Simulation summary

crystal, space group, case, theory, remark, result
orthorhombic hafnium dioxide, "Pca2_1, no. 29", "substitutional Ta on the Hf site next to substitutional C on the O site (TaHf–CO), charge 0, spin 1/2, on the O site with 3 Hf at a mean 2.10 Å, about C1 symmetry, nucleus: O with 3 Hf at 2.04 to 2.14 Å, 2.73 Å from the atom with the most spin", r2SCAN on HSE06 geometries, this charge is never the stable one; the electron may be partly the host's own, quadrupole coupling eQVzz/h of ¹⁷O 1.66 MHz; net spin on the atom (in its Voronoi cell) 0.040 electrons
quartz-type germanium oxide, -, "substitutional Y on the Ge site next to substitutional F on the O site (YGe–FO), charge +1, spin 1/2, about C1 symmetry, nucleus: Ge with 4 O at 1.73 to 1.80 Å, 1.8 Å from the atom with the most spin", DD-PBE0 on HSE06 geometries, the isotropic part lacks core polarization, isotropic ⁷³Ge hyperfine coupling a 22.2 MHz; axial ⁷³Ge hyperfine coupling b (A∥ = a + 2b) 0.54 MHz
"homogeneous gas-phase step Pt(2,4-pentanedionate)2 + Cl ⟶ Pt(CH3C(O)CHC(CH2)O)(2,4-pentanedionate) + HCl", -, acac: acetylacetonate, ωB97X-D3(BJ), -, reaction entropy at 298 K and 1 bar 30.0 J/(mol K); zero-point contribution to the reaction enthalpy -17.2 kJ/mol
4 IrF6 (g) + 10 SiH4 (g) → Ir4Si5 (s) + 5 SiF4 (g) + 18 H2 (g) + 4 HF (g), -, -, rev-vdW-DF2, "this method missed its lab check, putting depositions too far uphill", electronic reaction energy -56.52 eV; reaction free energy with each gas at 1 bar (200 °C) -63.43 eV; reaction free energy with each gas at 1 bar (300 °C) -64.81 eV; reaction free energy with each gas at 1 bar (400 °C) -66.24 eV
V_N defect in the interface region of Si3N4 on GaN(1-100), -, "5.2 Å from interface 2 in a-Si3N4, coordinated by 3 Si", r2SCAN, one site in one model; the same calculation in HSE06 missed its lab check, effective correlation energy U (charge 0) -0.08 eV
bixbyite dysprosium(III) oxide, -, K interstitial defect (K_i), HSE06, a lower state may be missing; the carriers may be the host's own; this method missed its lab check on levels, emission width at 300 K (hole capture at charge 0) 0.64 eV
hexagonal Ti2AlN, "P6_3/mmc, no. 194", "Cl interstitial defect (Cl_i), Cl2 partial pressure of 1 bar, provided no compound precipitates", PBEsol on rescaled r2SCAN geometries, not checked against measurements, log10 of the solubility in Cl atoms per host atom (100 °C) -30.2; log10 of the solubility in Cl atoms per host atom (400 °C) -19.1; log10 of the solubility in Cl atoms per host atom (800 °C) -13.9
fluorite calcium difluoride, -, "substitutional O on the F site next to substitutional La on the Ca site (OF–LaCa), charge state 0, C_3v symmetry", PBEsol at r2SCAN's lattice, -, bond length O-La (at the defect) 2.181 Å
In-Zn-O in the amorphous phase (In:Zn at. ratio 2:1), -, "O atom (bonded to 2 In and 1 Zn at 1.88 to 2.09 Å), quenched, defect-free, sample ID 8", r2SCAN with semicore states, such values missed their lab check; a learned potential made the glass, quadrupole coupling C_Q of ¹⁷O 4.10 MHz
wurtzite zinc(II) oxide, -, "O vacancy next to substitutional Cu on the Zn site (VO–CuZn), charge 0, spin 1/2, about Cs symmetry, nucleus: O with 1 Cu at 1.91 Å and 3 Zn at 2.00 Å, 1.91 Å from the atom with the most spin", DD-PBE0 on HSE06 geometries, this charge is never the stable one, isotropic ¹⁷O hyperfine coupling a -42.2 MHz; axial ¹⁷O hyperfine coupling b (A∥ = a + 2b) -19.9 MHz; quadrupole coupling eQVzz/h of ¹⁷O -2.44 MHz; net spin on the atom (in its Voronoi cell) 0.115 electrons
"fluorinated MgO(111), with 13.1 F per nm²", -, "reaction Mg* + 2 F* + 2 CH4(g) → Mg vacancy + Mg(CH3)2(g) + 2 HF(g) at a top Mg atom (originally bonded to 3 O and 3 F), 1.22 nm² surface cell", ωB97M-V//r2SCAN+rVV10, r2SCAN+rVV10 missed its lab check on which materials etch, overall reaction energy per atom removed 11.08 eV
"breaking of the Si-Ge bond in a cluster model of SiGe, Si(GeH3)(OH)F-GeH3, on reaction with HF2⁻ in the aqueous phase", -, "3 additional explicit H₂O, etchant at 1 mol L⁻¹, associative reaction path", ωB97M-V/C-PCM//B3LYP-D4, this method missed its lab check; the vibrations don't confirm a saddle; ωB97M-V's barriers for Ge and SiGe are far above those from measured etch rates, "Gibbs energy barrier at 25 °C (largest rise from the reactants or any minimum reached first) 36.1 kJ/mol; log10 of the Eyring rate per bond in s⁻¹ (25 °C, 1 mol/L of etchant) 6.5"